Simulation summary

r²SCAN+SOC gives the (100) surface of La2Rh2In3 in C2/m (9.4 Å film) (remark: doubtful: it includes the strain energy of another functional's geometry) a surface energy γ of 0.94 J/m2.